Calculated properties

According to r²SCAN, monoclinic Ga<sub>2</sub>O<sub>3</sub> (β phase, C2/m) with a substitutional Hf density of 9.5×10²⁰/cm³ (2.5% of the Ga lattice sites) (ordered neutral dopants, site CN = 6 (O neighbors), undoped-host lattice (r2SCAN), w/o SOC) (remark: not checked against measurements) has a dopant scattering potential for electrons (rms matrix element times cell volume, between states 0.67 Å⁻¹ apart and 1.19 eV from the band edge) of 16 eV Å³.

According to TASK on r2SCAN geometries, Zr-doped SnO<sub>2</sub> (P42/mnm, 6.25% of Sn sites substituted, 1.7×10²¹ cm⁻³) (neutral dopants in a periodic supercell, undoped r2SCAN lattice parameters, without SOC) (remark: not checked against measurements) has a dopant scattering potential for electrons (rms matrix element times cell volume, between states 0.82 Å⁻¹ apart and 1.90 eV from the band edge) of 51 eV Å³.

According to HSE06 on r2SCAN geometries, heavily doped InGaZnO<sub>4</sub> (R3m) in which 3.1×10²¹ scandium atoms per cm³ replace 25% of the gallium atoms (layered Ga/Zn ordering, periodically repeated neutral impurities, r2SCAN lattice of the pure host crystal, spin-orbit coupling not included) (remark: not checked against measurements) has a dopant scattering potential for electrons (rms matrix element times cell volume, between states 1.12 Å⁻¹ apart and 2.69 eV from the band edge) of 56 eV Å³.

At the r²SCAN level, hexagonal SiC (4H, P6₃mc) containing 7.6×10²⁰ N atoms/cm³ in place of 1.56% of the C atoms (neutral dopant in a periodic supercell, quasi-cubic site with 4 Si neighbors, undoped r2SCAN lattice parameters, 3m site symmetry, without SOC) (remark: not checked against measurements; another form is close in energy, and other methods may prefer it) shows a dopant scattering potential for electrons (rms matrix element times cell volume, between states 1.18 Å⁻¹ apart and 0.00 eV from the band edge) of 100 eV Å³.

According to TASK on r2SCAN geometries, InGaZnO4 (R3m) with Hf on 25% of the Ga sites (3.1×10²¹ cm⁻³) (crystal with Ga and Zn in separate layers, periodic array of neutral dopants, at the undoped r2SCAN lattice, no spin-orbit coupling) (remark: not checked against measurements) has a dopant scattering potential for electrons (rms matrix element times cell volume, between states 1.12 Å⁻¹ apart and 2.69 eV from the band edge) of 64 eV Å³.

According to HSE06 on r2SCAN geometries, Ta-doped In<sub>2</sub>O<sub>3</sub> (Ia-3, 9.5×10²⁰ cm⁻³, 3.12% of In sites substituted) (periodic supercell, dopant charge state q = 0, site next to 6 O, undoped r2SCAN cell parameters, site point group 2, SOC not included) (remark: not checked against measurements; another form is close in energy, and other methods may prefer it) has a dopant scattering potential for electrons (rms matrix element times cell volume, between states 0.62 Å⁻¹ apart and 1.21 eV from the band edge) of 29 eV Å³.

At the HSE06 on r2SCAN geometries level, heavily doped InGaZnO<sub>4</sub> (R3m) in which 3.1×10²¹ hydrogen atoms per cm³ replace 6.25% of the oxygen atoms (crystal with Ga and Zn in separate layers, periodic array of neutral dopants, site beside 1 Ga and 3 Zn, at the undoped r2SCAN lattice, no spin-orbit coupling) (remark: not checked against measurements) shows a dopant scattering potential for electrons (rms matrix element times cell volume, between states 1.12 Å⁻¹ apart and 2.69 eV from the band edge) of 140 eV Å³.

At the TASK on r2SCAN geometries level, 4H-SiC (space group P6₃mc) in which As replaces 6.25% of the Si atoms (3.0×10²¹ cm⁻³) (neutral dopant in a periodic supercell, quasi-cubic site with 4 C neighbors, undoped r2SCAN lattice parameters, 3m site symmetry, without SOC) (remark: not checked against measurements; another form is close in energy, and other methods may prefer it) shows a dopant scattering potential for electrons (rms matrix element times cell volume, between states 1.18 Å⁻¹ apart and 0.00 eV from the band edge) of 20 eV Å³.

At the TASK on r2SCAN geometries level, Si (Fd-3m) with Sn on 0.781% of the Si sites (3.9×10²⁰ cm⁻³) (periodic array of neutral dopants, at the undoped r2SCAN lattice, no spin-orbit coupling) (remark: not checked against measurements) shows a dopant scattering potential for electrons (rms matrix element times cell volume, between states 0.58 Å⁻¹ apart and 0.04 eV from the band edge) of 15 eV Å³.

According to r²SCAN, the 3C polytype of SiC (F-43m) in which tellurium substitutes for 1.56% of the carbon atoms (7.6×10²⁰ dopants per cm³) (neutral dopants in a periodic supercell, undoped r2SCAN lattice parameters, without SOC) (remark: not checked against measurements) has a dopant scattering potential for electrons (rms matrix element times cell volume, between states 1.44 Å⁻¹ apart and 0.00 eV from the band edge) of 210 eV Å³.

According to LAK on r2SCAN geometries, InP:Se (F-43m, N_Se = 7.3×10²⁰ cm⁻³, 3.7% of P sites) (ordered neutral dopants, r2SCAN+rVV10 lattice parameters of the pristine host, spin-orbit coupling neglected) (remark: not checked against measurements) has a dopant scattering potential for electrons (rms matrix element times cell volume, between states 0.62 Å⁻¹ apart and 0.83 eV from the band edge) of 81 eV Å³.

At the HSE06 on r2SCAN geometries level, S-doped SnO<sub>2</sub> (P42/mnm, 3.12% of O sites substituted, 1.7×10²¹ cm⁻³) (periodic array of neutral dopants, at the undoped r2SCAN lattice, site symmetry m, no spin-orbit coupling) (remark: not checked against measurements; another form is close in energy, and other methods may prefer it) shows a dopant scattering potential for electrons (rms matrix element times cell volume, between states 0.82 Å⁻¹ apart and 1.90 eV from the band edge) of 5 eV Å³.